First-principles data

Within HSE06, a Cd_{Bi} center in Y2Ge2Bi [P4/mbm, No. 127] (on 1 of 6 sublattice sites) is found to have a density of states within about 0.4 eV of the Fermi level of 0.393 states/eV per atom.

ordered Sn0.125Ge0.75Si0.125 [I-4, No. 82] was studied in TASK, where its onset of strong absorption (10 per μm) equals 1.912 eV, its reflectance at 589 nm equals 43.16 %, its refractive index at 589 nm equals 4.623, its extinction coefficient at 589 nm equals 0.956, its refractive index at 193 nm equals 1.172 and its extinction coefficient at 193 nm equals 2.789.

a CuInGa3(010) slab [P2_1/m, No. 11] (5.8 Å thick layer) was studied in PET-OMat-S (machine-learned potential), where its surface energy equals 0.54 J/m².

Sn substituting for As (site 1 of 3) in Al6PAs5 [C222] (1 in 10) was studied in r2SCAN (remark: doubtful), where its net spin moment of the cell equals 0.333 μB and its largest spin moment on one atom equals 0.075 μB.

a MgZn2-type YbCd2(10-10) slab (5.1 Å thick layer) was studied in r2SCAN (remark: doubtful), where its density of states within about 0.2 eV of the Fermi level equals 1.517 states/eV per atom.

NaBa4B3N6 [Im-3m] was studied in evGW@r2SCAN, where its computed widest gap near the Fermi level equals 3.655 eV and its computed gap between filled and empty levels equals 3.655 eV.

Within r2SCAN+D3(BJ), the (100) surface of KLi2F3 [I4/mmm] (3.8 Å film) is found to have a computed band gap of 6.87 eV.

Within r2SCAN, Co2MoSi3 [R3m, No. 160] is found to have a lattice constant a of 3.811 Å and a lattice constant c of 19.00 Å.

Ti12Al2SnPb [P3m1, No. 156] was studied in HSE06, where its density of states within about 0.4 eV of the Fermi level equals 0.609 states/eV per atom and its energy of mixing from Ti6AlSn and Ti6AlPb in the P-3m1 structure equals 0.899 meV/atom.

a Hf2MoRu(110) slab [P4/mmm, No. 123] (6.8 Å thick layer) was studied in r2SCAN+SOC (remark: doubtful: it includes the strain energy of another functional's geometry), where its surface energy equals 2.52 J/m².

Within HSE06, the (010) surface of Ca2Zn3In [Cm] (6.8 Å film) is found to have a density of states within about 0.2 eV of the Fermi level of 0.387 states/eV per atom.

a Sm2Mo2C3(110) slab [C2/m, No. 12] (9.8 Å thick layer) was studied in PBEsol, where its work function equals 2.82 eV.

Within SevenNet-0 (machine-learned potential), a RbScO2(110) slab [I-42d, No. 122] (8.4 Å thick layer) is found to have a surface energy of 0.89 J/m².

Within PBEsol, a NbCrTe5(010) slab [P2_1/m, No. 11] (5.7 Å thick layer) is found to have a surface energy of 0.70 J/m².

Within PBEsol, As substituting for P (4-fold site) in MgP4 [P-1] (1 in 24) is found to have a substitution energy of 0.28 eV.

Fe substituting for Si in α-cristobalite SiO2 [P41212] (25% Fe) was studied in DSH, where its computed gap between filled and empty levels equals 2.814 eV, its net spin moment of the cell equals 4 μB and its largest spin moment on one atom equals 4.174 μB.

Rb2AgCrCl6 [Fm-3m] was studied in r2SCAN+rVV10, where its computed widest gap near the Fermi level equals 1.736 eV and its computed gap between filled and empty levels equals 1.736 eV.

A slab model of the (10-10) surface of FePt2 (approx. thickness 15 Å, Mn instead of the outermost Fe) was studied in r2SCAN, where its work function equals 4.39 eV.

Within LDA, a Sc_{Hf} center in a sheet of HfSn2Se6 (on 1 of 4 sublattice sites) is found to have a work function of 6.48 eV.

Within HSEsol, a RhNi3(111) slab [Pm-3m, No. 221] (4.1 Å thick layer) is found to have a net moment of 0.97 μB per atom.

Within optB88-vdW, the (100) surface of CaPdPtGe2 [I-4m2] (8.6 Å film) (remark: doubtful: it includes the strain energy of another functional's geometry) is found to have a surface energy of 1.00 J/m².

A Nb_{U} center in potassium uranate (K2UO4) [Cmmm, No. 65] (12.5% Nb-doped) was studied in r2SCAN, where its computed widest gap near the Fermi level equals 2.044 eV and its computed gap between filled and empty levels equals 0.168 eV.

an ordered Mg0.2Cd0.8Se(010) slab [Cm, No. 8] (8.6 Å thick layer) was studied in r2SCAN+D4, where its electron affinity equals 4.05 eV.

Experimentally, undoped ZnS0.5Te0.5 (alloy) has a band gap of 2.36 eV. Within r2SCAN, a V_{Zn} (q = 0) center (next to 3 S and 1 Te) in ordered ZnS0.5Te0.5 [R3m, No. 160] (28-atom supercell) is found to have a computed widest gap near the Fermi level of 1.479 eV and a computed gap between filled and empty levels of 0.000 eV.

Within vdW-DF-cx, Mo4Cr3 [Cmmm, No. 65] is found to have a density of states within about 0.4 eV of the Fermi level of 1.001 states/eV per atom.

ordered Mg0.25Hg0.5Zn0.25Te [R3m, No. 160] was studied in HSE06, where its computed widest gap near the Fermi level equals 0.741 eV and its computed gap between filled and empty levels equals 0.741 eV.

Within MS1, a Tl_{Al} center in UNi4Al [F-43m, No. 216] (on 1 of 4 sublattice sites) is found to have a substitution energy of 1.56 eV.

A Sb_{Te} center (next to 5 Mn) in Mn3AlTe6 [P1, No. 1] (on 1 of 18 sublattice sites) was studied in PBEsol+DMFT, where its largest lasting moment of a d shell in the paramagnet equals 3.530 μB and its largest instantaneous moment of a d shell equals 3.686 μB.

Within PBEsol, a V_{O} (q = 0) center in K2ScRuO6 [Fm-3m, No. 225] (relative to the pure elements, supercell of 40 atoms) (remark: doubtful) is found to have a defect formation energy of 1.71 eV.

The (010) surface of Cu4ZnAl [C2/m] (3.5 Å film) was studied in r2SCAN (remark: doubtful), where its density of states within about 0.2 eV of the Fermi level equals 0.504 states/eV per atom.

Within PET-OMat-S+D3(BJ) (machine-learned potential), ordered InP0.4As0.6 [I-4m2, No. 119] (remark: without LO-TO splitting) is found to have a top optical phonon of 309 cm⁻¹.

Within rVV10, a Bi_{Te} center in tin ditelluride (SnTe2) [C2/m, No. 12] (on 1 of 16 sublattice sites) (remark: doubtful) is found to have a substitution energy of 0.15 eV.